Calculated properties

| crystal | symmetry | system | theory | remark | highest optical phonon frequency at Γ [cm-1] |
|---|---|---|---|---|---|
| tetragonal ordered In0.5Al0.5P | P-4m2, tetragonal | +1% uniaxial strain parallel to [110] | PET-OMAD-S+D3(BJ) (machine-learned potential) | without LO-TO splitting | 425 |
| orthorhombic TiSiO4 | Cmmm, orthorhombic | - | PET-OMat-S (machine-learned potential) | without LO-TO splitting | 830 |
| trigonal VHf2 | P-3m1, trigonal | - | PET-OMat-S (machine-learned potential) | without LO-TO splitting | 294 |
| Cd4SSeTe2 | Pm | at 4 GPa | Stillinger-Weber (force field) | without LO-TO splitting | 361 |